DFT results

Q: What does r2SCAN+rVV10 give for MoOCl$_{4}$ on p(2×1)-O/Mo(110), 0.5 ML O in threefold hollows (coverage 0.89 per nm², intact) (remark: partly dissociated, with a bond stretched by over 18%; at best metastable, as a reacted form is lower in r2SCAN+rVV10)?
A: The shortest bond from adsorbate Cl to surface Mo is 2.50 Å, the shortest bond from adsorbate Mo to surface O is 2.31 Å, the shortest bond from adsorbate O to surface Mo is 2.05 Å, the maximum change in Mo–Cl bond length upon adsorption is 0.470 Å and the maximum change in Mo–O bond length upon adsorption is 0.410 Å.